Simulation summary

* amorphous oxide of In and Ga in the atomic ratio 1:1, O atom (bonded to 2 In and 1 Ga; 3.40 Å from the defect) at interstitial H (charge -1; as H on metal; nearest metals In at 1.8 Å, In at 2.2 Å, In at 2.5 Å, Ga at 3.0 Å and Ga at 3.2 Å): LAK on r2SCAN geometries (remark: such values missed their lab check; a learned potential made the glass; usually not the lowest form at this charge) quadrupole coupling C_Q of ¹⁷O 4.88 MHz